Simulation summary

[r²SCAN+rVV10] TaPCl10 (P-1): electron DOS effective mass = 1.9 m_0, Nc at 300 K = 6.7e+19 cm⁻³, splitting between the lowest and second-lowest conduction bands = 0.03 eV, hole effective mass mh* = 5.4 m_0, mdh* = 5.8 m_0, effective density of states for holes at T = 300 K = 3.5e+20 cm⁻³
[r²SCAN] BiNbO4 (Pnna): electron DOS effective mass = 3.2 m_0, Nc at 300 K = 1.4e+20 cm⁻³, splitting between the lowest and second-lowest conduction bands = 0.00 eV, hole effective mass mh* = 3.5 m_0, mdh* = 4.1 m_0, effective density of states for holes at T = 300 K = 2.1e+20 cm⁻³
[r²SCAN] BiScWO6 (P-31c): electron DOS effective mass = 1.7 m_0, Nc at 300 K = 5.4e+19 cm⁻³, splitting between the lowest and second-lowest conduction bands = 0.53 eV, hole effective mass mh* = 0.56 m_0, mdh* = 0.55 m_0, effective density of states for holes at T = 300 K = 1e+19 cm⁻³
[r²SCAN+rVV10] Sr5As2P6 (C2/m): electron DOS effective mass = 0.59 m_0, Nc at 300 K = 1.1e+19 cm⁻³, splitting between the lowest and second-lowest conduction bands = 0.27 eV, hole effective mass mh* = 0.78 m_0, mdh* = 1.4 m_0, effective density of states for holes at T = 300 K = 4.3e+19 cm⁻³
[r²SCAN+U] ZnCoFe4O8 (R3m): electron DOS effective mass = 4.1 m_0, Nc at 300 K = 2.1e+20 cm⁻³, gap to the next-higher conduction band in the same spin channel = 0.00 eV, separation between the spin-up and spin-down conduction band minima = 0.37 eV, hole effective mass mh* = 1.8 m_0, mdh* = 2.7 m_0
[r²SCAN+rVV10] Mn2SCl2 (P-3m1): electron DOS effective mass = 6.0 m_0, Nc at 300 K = 3.7e+20 cm⁻³, gap to the next-higher conduction band in the same spin channel = 1.03 eV, hole effective mass mh* = 1.8 m_0, mdh* = 3.9 m_0, effective density of states for holes at T = 300 K = 1.9e+20 cm⁻³
[r²SCAN] Ca4TcN5 (I4): electron DOS effective mass = 11 m_0, Nc at 300 K = 9.3e+20 cm⁻³, splitting between the lowest and second-lowest conduction bands = 0.56 eV, hole effective mass mh* = 4.3 m_0, mdh* = 9.2 m_0, effective density of states for holes at T = 300 K = 7e+20 cm⁻³
[r²SCAN+rVV10] SrSn2Te3 (Pmc21): electron DOS effective mass = 0.36 m_0, Nc at 300 K = 5.3e+18 cm⁻³, splitting between the lowest and second-lowest conduction bands = 0.31 eV, hole effective mass mh* = 0.54 m_0, mdh* = 1.3 m_0, effective density of states for holes at T = 300 K = 3.9e+19 cm⁻³